Compound; Space group; System; Functional; Remark; Result
strontium manganese platinum silicide Sr₂MnPt₃Si₄; C222; Pd_{Pt} (4-fold site), 1/9 substitution; HSE06; -; ΔE_sub 0.46 eV
Ba-Zn-In-Sn compound BaZn₂InSn; -; film with its surfaces parallel to the (100) planes, roughly 9 angstroms thick, using the ordered phase's crystallographic axes, outermost indium atoms replaced by gallium; r²SCAN; -; electron work function 3.44 eV
ZrLaSbO₆; P312; (112̄0) facet, 8.1 Å thick layer; GGA-PBEsol; -; surface formation energy 1.22 J/m2
Sc4Ru2PdGa; R-3m; (11-20) surface, 4.5 Å film; r²SCAN; -; calculated energy band gap 0.00 eV
Mn-Fe-Co compound Mn₂Fe₂Co; Fmmm; -; GGA-PBEsol; -; "cell length a 2.728 Å; b 3.940 Å; lattice parameter c 19.88 Å; D_calc 8.720 g/cm³; ⟨dNN⟩ 2.396 Å; minimum nearest-neighbour distance 2.396 Å"
LiGeBiTe₃; P3m1; (112̄0) facet, 6.4 Å thick layer; GGA-PBEsol; -; surface formation energy 0.47 J/m2
Pd-Cu compound Pd₅Cu₄; I4/mmm; Oᵢ (q = 0), 27-site supercell; r²SCAN; -; N(E) within ~0.4 eV of EF 0.872 states/eV per atom
lithium manganese chloride LiMnCl₃; R3̄; -; WC; -; electron effective mass m* 2.49 m_e
Sc-Pd-Au compound Sc₅Pd₄Au; P4/mmm; (101) facet, 12.8 Å thick layer; HSE06; -; calculated energy band gap 0.00 eV
InGa7TeSe7; P3m1; Sb substituting for Se (site 3 of 7), 1 in 21; HSE06+D3(BJ); -; "calculated largest spacing between adjacent energy levels near the Fermi level 0.461 eV; calculated energy gap between occupied and unoccupied states 0.000 eV; net spin magnetisation per cell 1 Bohr magnetons; max. atomic spin moment ms 0.215 Bohr magnetons"
Sr4BiP2; I-42d; Sn substituting for Bi, 25% Sn; HSE06; -; N(E) within ~0.4 eV of EF 0.454 states/eV per atom
hafnium molybdenum germanide Hf₄MoGe₃; I4/mcm; -; HSE06; doubtful: it includes the strain energy of another functional's geometry; E_form -0.66 eV per atom
sodium lithium zinc selenide NaLiZnSe₂; C2/m; -; SevenNet-0 (machine-learned potential); -; E_form -0.99 eV per atom
Mo₃WSe₆Te₂; Imm2; V_{Se} (q = 0) (site 2 of 3), 24-atom cell, chemical potentials of the pure elements; r²SCAN; doubtful: it includes the strain energy of another functional's geometry; formation energy 3.25 eV
BaSnZnSb2; Cmc21; -; HSE06; -; N(E) within ~0.4 eV of EF 0.088 states/eV per atom
indium gallium arsenide InGa₂As₃; P1; Pb_{In}, 1/6 substitution; LAK; doubtful: it includes the strain energy of another functional's geometry; ΔE_sub 1.50 eV
WMo3S4Se4; Imm2; -; GFN1-xTB (tight binding); doubtful: it relaxed to a cell whose proportions differ from the given one's by over 8%; "calculated largest spacing between adjacent energy levels near the Fermi level 1.141 eV; calculated energy gap between occupied and unoccupied states 1.141 eV"
barium strontium bismuth sulfide Ba₂Sr₂Bi₂S; I4/mmm; -; AM05; -; mean atomic volume 39.5 A^3/atom
Pd-Au-Ag compound Pd₂Au₂Ag₃; C2/m; (001) facet, 12.5 Å thick layer; r²SCAN; -; surface formation energy 1.18 J/m2
yttrium scandium aluminum oxide Y₃ScAl₄O₁₂; Pm; -; GGA-PBEsol; -; "directionally averaged hole effective mass (harmonic mean) 1.082 m_e; G_VRH 117.7 GPa; modulus of elasticity (Hill average) 297.0 GPa; max. Γ phonon freq. (computed cell) 718.3 cm⁻¹; formation energy referenced to the Pnma phases of ScAlO₃ and YAlO₃ 11.67 meV atom⁻¹; isotropic Poisson ratio (VRH) 0.261"
α-sodium trioxovanadate(V); -; Cd_{Na} (site 2 of 2), 1/8 substitution; r²SCAN; -; "net spin magnetisation per cell 1 Bohr magnetons; max. atomic spin moment ms 0.273 Bohr magnetons"
Ti₆NO₂; P3̄1m; -; AM05; -; N(E) within ~0.4 eV of EF 0.696 states/eV per atom
Rb₂UO₄ (rubidium uranate); I4/mmm; (100) facet, 10.8 Å thick layer; TASK; -; valence band maximum below the vacuum level 2.95 eV
Ca-Hg compound CaHg₂; P6/mmm; (112̄0) facet, 12.2 Å thick layer; BLYP; -; electron work function 2.25 eV